We ran r²SCAN+rVV10 on Ba1 Na4 Se6 Si2 (C2, #5) and found that its nearest-neighbour bond length d(Si–Se) is 2.28 Å, its nearest-neighbour bond length d(Na–Se) is 2.89 Å and its nearest-neighbour bond length d(Ba–Se) is 3.23 Å.

We ran r²SCAN on Ir1 Ni1 Ti1 Zn1 (I-4m2, #119) and found that its nearest-neighbour bond length d(Ni–Zn) is 2.61 Å, its nearest-neighbour bond length d(Ti–Ir) is 2.61 Å and its nearest-neighbour bond length d(Ti–Ni) is 2.61 Å.